Computed values

With DFT-PBEsol, we obtain for a freestanding sheet of ordered PdTe0.5Se0.5S (both in-plane lattice constants changed by +1%) (remark: doubtful) an ionization energy of 5.31 eV.
With DFT (LDA), we obtain for a freestanding sheet of chromium sulfide Cr3S4 (lattice parameters set to Cr3Se4 values) a net magnetic moment μ of 1.43 μB per atom.